Calculated properties

Q: What does DFT-LDA give for In3AlN4 (Pc)?
A: The mean electron effective mass is 0.09 electron masses.

Q: What does PET-OMAD-S (machine-learned potential) give for InGaAsSb (P3m1)?
A: The elastic constant C44 is 21.01 GPa.

Q: What does HSE06 hybrid DFT give for GaFe3O6 (R3) (on the lattice of InFe3O6)?
A: The calculated band gap is 3.29 eV.

Task: estimate the GGA-PBE result for V4CoB2Ge (I4/mcm).
Answer: volume 11.1 Å³ per atom

Task: estimate the GGA-PBEsol result for GdHgTl (P63/mmc).
Answer: largest spin moment on one atom 7.537 μB

Task: estimate the GGA-PBE result for Pd4GeSi (C2/m).
Answer: density of states within about 0.2 eV of the Fermi level 0.478 states/eV per atom

Task: estimate the DFT-LDA result for GaAl3As4 (R3m).
Answer: volume 22.4 Å³ per atom

Q: What does GGA-PBEsol give for TaNbO5 (P2/m) (+0.5% biaxial strain in the (100) plane)?
A: The volume is 12.3 Å³ per atom.